1. Cs4PaNp3S12 in Im-3m: r2SCAN+rVV10 plasma frequency 1.16 eV, rms Fermi velocity 2.64 ×10⁵ m/s, resistivity times mean free path 97.7 ×10⁻¹⁶ Ω m², spin polarisation of current 100 %
2. hafnium triiodide in P63/mcm: r2SCAN+rVV10 plasma frequency 2.31 eV, rms Fermi velocity 4.84 ×10⁵ m/s, resistivity times mean free path 58.7 ×10⁻¹⁶ Ω m², lowest plasma frequency 0.88 eV, highest plasma frequency 3.81 eV, resistivity times mean free path along best axis 27.8 ×10⁻¹⁶ Ω m²
3. Ti5NbPt6 in Cmmm: r2SCAN plasma frequency 5.10 eV, rms Fermi velocity 4.77 ×10⁵ m/s, resistivity times mean free path 10.1 ×10⁻¹⁶ Ω m², lowest plasma frequency 4.61 eV, highest plasma frequency 5.94 eV, resistivity times mean free path along best axis 7.98 ×10⁻¹⁶ Ω m²
4. Y4As3Te in Pmmm: r2SCAN+rVV10 plasma frequency 3.64 eV, rms Fermi velocity 7.55 ×10⁵ m/s, resistivity times mean free path 28.6 ×10⁻¹⁶ Ω m², lowest plasma frequency 3.31 eV, highest plasma frequency 3.84 eV, resistivity times mean free path along best axis 26.0 ×10⁻¹⁶ Ω m²
5. Sr2ZnTaO6 in C2/m: r2SCAN plasma frequency 2.13 eV, rms Fermi velocity 2.58 ×10⁵ m/s, resistivity times mean free path 32.3 ×10⁻¹⁶ Ω m², lowest plasma frequency 2.05 eV, highest plasma frequency 2.20 eV, resistivity times mean free path along best axis 30.5 ×10⁻¹⁶ Ω m²
6. ReBe2 in P63/mmc: r2SCAN plasma frequency 5.79 eV, rms Fermi velocity 6.24 ×10⁵ m/s, resistivity times mean free path 9.57 ×10⁻¹⁶ Ω m², lowest plasma frequency 5.33 eV, highest plasma frequency 6.62 eV, resistivity times mean free path along best axis 7.44 ×10⁻¹⁶ Ω m²
7. LiCo5S8 in F-43m: r2SCAN plasma frequency 1.57 eV, rms Fermi velocity 1.95 ×10⁵ m/s, resistivity times mean free path 42.3 ×10⁻¹⁶ Ω m², spin polarisation of current 98 %
8. Hf2SnN MAX phase: r2SCAN plasma frequency 5.62 eV, rms Fermi velocity 7.30 ×10⁵ m/s, resistivity times mean free path 12.1 ×10⁻¹⁶ Ω m², lowest plasma frequency 3.43 eV, highest plasma frequency 6.44 eV, resistivity times mean free path along best axis 9.42 ×10⁻¹⁶ Ω m²